First-principles data

Compound	Symmetry	System	Theory	Work function φ [eV]	observed
In2Ta3S6	P-62m	(0001) face	r2SCAN+rVV10	4.08	-
MoB	Pnma	(001) surface	r²SCAN	4.17	-
Sc2ZrN	Immm	(103) face	r²SCAN	3.08	-
Ta7N9	P321	(01-11) face	r²SCAN	3.85	-
Y4Hf5N10	C2/m	(001) face	r²SCAN	2.81	-
WRu2Ir	P4/mmm	(221) face	r²SCAN	4.69	-
Ni2B	Fm-3m	(331) surface, no spin	r²SCAN	4.76	-
Ti4In2C3	P63/mmc	(0001) face	r2SCAN+rVV10	4.23	-
CoNi3	R-3m	(02-21) face	r²SCAN	4.79	-
tantalum monoboride	Pnma	(211) face	r²SCAN	3.95	TaB (Cmcm): work function 2.89 eV
Fr2Au	P-3m1	(01-13) face	r2SCAN+rVV10	1.81	-
LaCu4P3	P4/nmm	(102) face	r²SCAN	4.07	-
Ni8Al2Si	Cmmm	(010) face	r²SCAN	4.58	-
Mo2GaN	P63/mmc	(10-10) face	GGA-PBEsol	4.67	-
Sc5CN4	I4/m	(310) face	r²SCAN	4.18	-
Pt3CuBe4	Im-3m	(100) face	r²SCAN	4.29	-
TiAl3	I4/mmm	(118) surface	r²SCAN	4.28	-
MgTiPt2	Pmmn	(211) surface	r²SCAN	4.31	-
Sc2Fe3Co	P63/mmc	(10-11) face	r²SCAN	3.30	-
BaLa4Au4	Immm	(010) face	r²SCAN	2.11	-
MgAu3	I4/mmm	(114) face	r²SCAN	4.67	-
ScHfSi2	Amm2	(110) face	r²SCAN	4.10	-
Ti2GaN	P63/mmc	(10-10) surface	r²SCAN	3.88	-
Zr2VAl3	R-3m	(11-20) face	r²SCAN	4.21	-